Calculated properties

Ca5MgSSe5 [Cm, No. 8] was studied in GW (G0W0 from r2SCAN), where its theoretical band gap E_g equals 4.10 eV.
Within HSEsol+SOC, Mg4LiAg2 [R-3m] (on the lattice of Mg4PdAg2) is found to have a theoretical band gap E_g of 0.00 eV.
Within r2SCAN+D4, Au2O3 [Fdd2] is found to have a theoretical band gap E_g of 1.29 eV.
Mg3Zn2S3Se2 [R3m, No. 160] (at 3 GPa) was studied in CAM-B3LYP, where its theoretical band gap E_g equals 6.02 eV.
Within r2SCAN, Be6ZnS2Se5 [R3m, No. 160] is found to have a theoretical band gap E_g of 2.25 eV.
Within GLLB-SC, TiPtSi [F-43m, No. 216] (biaxially strained by +3% in the (110) plane, cell otherwise fixed) is found to have a theoretical band gap E_g of 1.23 eV.
Within HSEsol, AlSiSe [R-3m] is found to have a theoretical band gap E_g of 1.69 eV.
ZrRuTe [F-43m] (+2.4% uniaxial strain along [111], other dimensions held) was studied in WC, where its theoretical band gap E_g equals 0.85 eV.
RbKSSe [P3m1, No. 156] was studied in DD-RSH-CAM, where its theoretical band gap E_g equals 3.46 eV.
Within mTASK, ordered Na0.8K0.2I [Immm, No. 71] is found to have a theoretical band gap E_g of 7.81 eV.
CdHg5Se2Te4 [C2, No. 5] was studied in PBE0, where its theoretical band gap E_g equals 0.39 eV.
La3Au3SbAs2H3 [R3, No. 146] was studied in DD-r2SCANH, where its theoretical band gap E_g equals 0.86 eV.
Within r2SCAN+SOC, Ba3Zn [P4/mmm] is found to have a theoretical band gap E_g of 0.00 eV.
Within MS-B86bl, Pd3AuZn4 [P4/mmm, No. 123] is found to have a theoretical band gap E_g of 0.00 eV.
Within r2SCAN, ordered Sn0.5Si0.5O2 [Cmmm, No. 65] (biaxially strained by +3% in the (010) plane, cell otherwise fixed) is found to have a theoretical band gap E_g of 2.16 eV.
Within HSE06, CdZn5SSe5 [Cm] (+3.6% shear strain between [001] and [010]) is found to have a theoretical band gap E_g of 2.35 eV.
Within r2SCAN, GaAl2As2P [Cm] is found to have a theoretical band gap E_g of 1.77 eV.
LiNbO2 [P6_3/mmc, No. 194] (+2% biaxial strain parallel to (10-10)) was studied in HISS, where its theoretical band gap E_g equals 2.52 eV.
Within HSE06, scheelite CaWO4 ([001] axis strained uniaxially by -3%) is found to have a theoretical band gap E_g of 5.80 eV.
Mg2NiO3 [Immm] (-1% uniaxial strain along [100]) was studied in OFR2, where its theoretical band gap E_g equals 2.08 eV.
Within DD-r2SCANH, BaLaAuS3 [Cmcm, No. 63] is found to have a theoretical band gap E_g of 2.91 eV.
Within r2SCAN, Al3P2As [P3m1] is found to have a theoretical band gap E_g of 1.69 eV.
ScGa2AlN4 [I-4, No. 82] was studied in HSE06, where its theoretical band gap E_g equals 4.23 eV.
Within HSE06+D3(BJ), HfZrSnS6 [P312] (on the lattice of HfZrSnSe6) is found to have a theoretical band gap E_g of 1.15 eV.